First-principles data

formula; case; functional; remark; result
TiF3–OTi(OH)3 + H3O⁺(aq) (Ti–O acid hydrolysis, TiO2 cluster model); hydrolysis in 1 M etchant with 3 extra explicit solvent waters; ωB97M-V/SMD//B3LYP-D4; "this method missed its lab check; the change with temperature is unreliable; probably too high, as the hydronium must stay beside the bond; the metal has fewer neighbors than in many solids, so may react far more easily than its film; the metal may hold too few waters; ωB97M-V's barriers on metals are below measured ones; forms with a further bridge, which can be much lower, were left out"; "Gibbs energy barrier at 80 °C (largest rise from the reactants or any minimum reached first) 56.7 kJ/mol; log10 of the Eyring rate per bond in s⁻¹ (80 °C, 1 mol/L of etchant) 4.5; Gibbs energy barrier at 160 °C (largest rise from the reactants or any minimum reached first) 71.5 kJ/mol; log10 of the Eyring rate per bond in s⁻¹ (160 °C, 1 mol/L of etchant) 4.3"
H_i in low-density a-InGaZnO4 (ρ = 5.24 g/cm³); mean of the values at the individual sites; HSE06 (relaxed in HSE06) + transition-state theory with r2SCAN prefactors; "a learned potential made the glass; not checked against measurements; in r2SCAN it would probably ionise first at some sites; a larger cell would probably lower r2SCAN's barrier at some sites"; "log10 of the lowest-barrier hop's rate per second (charge -1, from H on metal to a hydroxyl, at 100 °C) -1.4; log10 of the lowest-barrier hop's rate per second (charge -1, from H on metal to a hydroxyl, at 250 °C) 2.7; log10 of the lowest-barrier hop's rate per second (charge -1, from H on metal to a hydroxyl, at 400 °C) 5.1"